Computed values

We ran r2SCAN+rVV10 shifted to the HSE06 gap on YbCs2IBrCl2 (space group I4mm, no. 107) and found that its RI at 589 nm (polarization ⊥ c) is 1.73 and its refractive index n_c at 589 nm is 1.74.